Formula; Space group; Case; Theory; Remark; Distance between the Ge-Te neighbours that the load stretches most (at 20% tensile strain) [Å]; Distance between the Ge-Te neighbours that the load stretches most (at 22.5% tensile strain) [Å]; Distance between the Ge-Te neighbours that the load stretches most (at 25% tensile strain) [Å]; Distance between the Ge-Te neighbours that the load stretches most (at 27.5% tensile strain) [Å]
GeTe; R3m; polar rhombohedral structure, in tension along [2-1-10], other stresses relaxed; r2SCAN; past the first instability in r2SCAN; 3.584; 3.670; 3.763; 3.862